First-principles data

Crystal	Symmetry	Method	Remark	Mixing enthalpy with respect to R3̄m Sr₂NBr and R3̄m Ba₂NBr [meV/atom]
Ba₃Br₂N₂Sr	Pm	LDA (VWN)	doubtful: it includes the strain energy of another functional's geometry	10.24